[DFT-r2SCAN] Mo3Hf in No. 71: plasma frequency = 5.97 eV, rms Fermi velocity = 6.22 ×10⁵ m/s, resistivity times mean free path = 9.43 ×10⁻¹⁶ Ω m², lowest plasma frequency = 5.10 eV, highest plasma frequency = 6.50 eV, resistivity times mean free path along best axis = 8.05 ×10⁻¹⁶ Ω m²
[DFT-r2SCAN] GaNi7Ge2 in No. 139: plasma frequency = 3.56 eV, rms Fermi velocity = 3.84 ×10⁵ m/s, resistivity times mean free path = 15.8 ×10⁻¹⁶ Ω m², lowest plasma frequency = 3.36 eV, highest plasma frequency = 3.94 eV, resistivity times mean free path along best axis = 12.3 ×10⁻¹⁶ Ω m²
[DFT-r2SCAN] W2Ir3Ga in P4/mmm: plasma frequency = 6.01 eV, rms Fermi velocity = 8.14 ×10⁵ m/s, resistivity times mean free path = 11.8 ×10⁻¹⁶ Ω m², lowest plasma frequency = 4.95 eV, highest plasma frequency = 6.47 eV, resistivity times mean free path along best axis = 10.2 ×10⁻¹⁶ Ω m²
[r2SCAN+rVV10] BaAsF in No. 12: plasma frequency = 2.49 eV, rms Fermi velocity = 7.34 ×10⁵ m/s, resistivity times mean free path = 63.2 ×10⁻¹⁶ Ω m², lowest plasma frequency = 0.37 eV, highest plasma frequency = 3.45 eV, resistivity times mean free path along best axis = 36.1 ×10⁻¹⁶ Ω m²